Within transition-state theory on rev-vdW-DF2//r2SCAN+rVV10 (no better than guessing on published processes), the initial uptake of tetrakis(dimethylamido)titanium with no inhibitor on bare Ru(0001) as against amorphous SiO₂ with 4.1 × 10¹⁴ OH/cm² (partial pressure of the precursor: 10 Pa) (remark: this method missed its lab check on sticking probabilities; first steps on ideal surfaces, not a film's selectivity; one patch of a glass that a learned potential made; the slab has a lower form; this approach missed its lab check on selectivity; uptake on Ru(0001) may be too high; uptake on SiO2 may be too high) is found to have a log10 of the ratio of the uptake rate on Ru(0001) to that on SiO₂ at 150 °C of 0.0, a log10 of the ratio of the uptake rate on Ru(0001) to that on SiO₂ at 250 °C of 0.4 and a log10 of the ratio of the uptake rate on Ru(0001) to that on SiO₂ at 350 °C of 1.8.